- YWN2 (yttrium tungsten nitride) (Pnma): MACE-MPA-0 (machine-learned potential) (remark: without LO-TO splitting) highest zone-center phonon 583 cm⁻¹
- intermetallic NiAu2CuSn2 (Immm): SevenNet-l3i5 (machine-learned potential) (remark: without LO-TO splitting) highest zone-center phonon 152 cm⁻¹
- Mg4Pd2Ag3 (P-3m1): EAM (force field) (remark: without LO-TO splitting) highest zone-center phonon 318 cm⁻¹
- Ag5Cu (Amm2): PET-OMAD-S (machine-learned potential) (remark: without LO-TO splitting) highest zone-center phonon 183 cm⁻¹